Simulation summary

PBE0-D3(BJ)//ωB97X-D3(BJ) predicts that the gas-phase dissociative electron attachment e⁻ + Te(OH)(OiPr) → Te(OH)⁻ + OiPr (remark: not checked against measurements) has a thermochemical threshold at 0 K of 0.57 eV.
CCSD(T)//ωB97X-D3(BJ) predicts that dissociative ionization of gaseous TiF(NH2) to TiF⁺ + NH2 + 2e⁻ by electron impact (remark: not checked against measurements) has a thermochemical threshold at 0 K of 11.12 eV.